Simulation summary

When MoSrLiF6 (P312) is calculated with r2SCAN+U, the m_h* (ab plane) is 37 mₑ and the effective hole mass along the crystallographic c axis is 40 mₑ. When C20H38N2O8 (P-1) is calculated with r2SCAN+rVV10, the elastic modulus c11 is 25.2 GPa, the elastic modulus c12 is 7.3 GPa, the elastic modulus c13 is 10.2 GPa, the elastic modulus c22 is 21.1 GPa, the elastic modulus c23 is 9.5 GPa and the elastic modulus c33 is 22.1 GPa. We ran r²SCAN on Sn3AlPd4Y2 (P-4m2) and found that its average QTAIM atomic volume of Y is 17.3 Å³, its average QTAIM atomic volume of Pd is 23.9 Å³, its average QTAIM atomic volume of Al is 10.6 Å³ and its average QTAIM atomic volume of Sn is 22.3 Å³. We ran r²SCAN on ordered ZnGa1.75Al0.25 (P-3m1) and found that its elastic modulus c11 is 82.1 GPa, its elastic modulus c12 is 55.5 GPa, its elastic modulus c13 is 47.0 GPa, its elastic modulus c33 is 175 GPa, its elastic modulus c44 is 28.6 GPa and its elastic modulus c14 is -1.6 GPa.